DFT results

Task: estimate the r²SCAN result for a neutral scandium vacancy (next to 2 C, 1 P and 3 Se) in Sc₆C₂PSe₃ [P-1] (pure-element reservoirs, 36-atom supercell).
Answer: defect formation energy 4.64 eV

Task: estimate the PET-OMAD-S (machine-learned potential) result for a neutral Pd-on-Sb antisite in Hf3Zr3PdSb2 [P31m] (27-atom cell, from the pure elements).
Answer: defect formation energy 1.47 eV

Task: estimate the PBEsol result for a neutral mercury vacancy (next to 1 S and 3 Se) in ordered HgS₀.₅Se₀.₅ [P3m1] (pure-element reservoirs, 36-atom supercell).
Answer: defect formation energy 1.92 eV

Task: estimate the PET-OMat-S (machine-learned potential) result for a neutral native zinc interstitial in ZnAgAu₆Sr₂ [C2/m] (pure-element reservoirs, 30-atom supercell).
Answer: defect formation energy -0.37 eV

Task: estimate the HSE06 result for a neutral native tellurium interstitial in Hf₃PTe₃ [P2₁/m] (pure-element reservoirs, 28-atom supercell) (remark: doubtful: it includes the strain energy of another functional's geometry).
Answer: defect formation energy 3.31 eV

Task: estimate the r²SCAN+SOC result for a neutral tantalum vacancy in TaZr₅Sb₂ [C2/c] (pure-element reservoirs, 32-atom supercell) (remark: doubtful: it includes the strain energy of another functional's geometry).
Answer: defect formation energy 2.69 eV

Q: What does PET-OMat-S (machine-learned potential) give for a neutral selenium vacancy in Y₈CSe₃S₄ [R-3m] (pure-element reservoirs, 32-atom supercell)?
A: The defect formation energy is 3.80 eV.

Q: What does MACE-MPA-0+D3(BJ) (machine-learned potential) give for a neutral Te vacancy in ScTeI [P3m1] (27-atom cell, from the pure elements)?
A: The defect formation energy is 2.69 eV.

Q: What does HSE06+D3(BJ) give for a neutral molybdenum vacancy (next to 3 S and 3 Se) in Mo₂Ti₂S₅Se₃ [P3m1] (pure-element reservoirs, 36-atom supercell) (remark: doubtful: it includes the strain energy of another functional's geometry)?
A: The defect formation energy is 6.67 eV.

Q: What does PET-MAD-S 1.6 (machine-learned potential) give for a neutral tin vacancy in Sn₂Rh₃Y [P6mm] (pure-element reservoirs, 36-atom supercell)?
A: The defect formation energy is 3.18 eV.

Task: estimate the PBEsol result for a neutral nitrogen interstitial defect in Al₃PtLa₂ [R-3m] (pure-element reservoirs, 24-atom supercell).
Answer: defect formation energy -0.79 eV

Q: What does PBEsol give for a neutral oxygen interstitial defect in ZrHf₃CN₃ [Pm-3m] (pure-element reservoirs, 32-atom supercell)?
A: The defect formation energy is 0.04 eV.